Calculated properties

trigonal SnPb₂SSe₂ (space group P3̄m1) | PET-OMAD-S (machine-learned potential) | elastic stiffness constant C44 42.96 GPa | Poisson's ratio (Voigt–Reuss–Hill average) 0.299 | polycrystalline longitudinal elastic wave velocity vl 3.277 km s⁻¹ | speed of sound (shear waves, polycrystal) 1.754 km s⁻¹ | Debye temperature from elastic wave velocities 194.8 K